compound & symmetry & system & functional & remark & E$_{vac}$ − E$_{VBM}$ [eV] \\
\hline
Ag1 F2 Na1 & C2/m, monoclinic & (100) slab, 8.2 Å thick & r²SCAN & - & 5.99 \\
Pd3 S8 V2 & - & two-dimensional crystal & HISS & - & 7.98 \\
Cd1 Hg1 Te4 Zn2 & Cm, monoclinic & (010) slab, 6.6 Å thick & PBEsol+D3(BJ) & - & 5.39 \\
Ge1 Si2 & Pmna, orthorhombic & (001) slab, 11.0 Å film with H-terminated surfaces & sX-LDA & - & 4.97 \\
bismuth selenobromide & - & two-dimensional crystal & GGA-PBEsol & doubtful & 6.46 \\
Mo2SSeTe2 & - & Bi substituting for Se in a sheet, 1 in 6 & r²SCAN & doubtful & 5.28 \\
Mg1 O6 Zn5 & C2/m, monoclinic & (100) slab, 6.4 Å thick & r²SCAN & - & 5.16 \\
As1 S6 Sb3 & P2$_1$/m, monoclinic & two-dimensional crystal, layer number N = 1 & LDA & - & 5.49 \\
Cd1 Cl6 Cs1 Sc1 & P312, trigonal & (11$\bar{2}$0) slab, 13.3 Å thick & LDA & - & 7.33 \\
F8 Si1 Sr2 & C2/m, monoclinic & (001) slab, 4.4 Å thick & vdW-DF3-opt2 & - & 8.21 \\
potassium hexafluorozirconate & C2/c, monoclinic & (110) slab, 11.3 Å thick & r²SCAN+SOC & - & 7.52 \\
Cd1 Pb2 S3 & Imm2, orthorhombic & (100) slab, 10.6 Å thick & rev-vdW-DF2 & - & 4.65 \\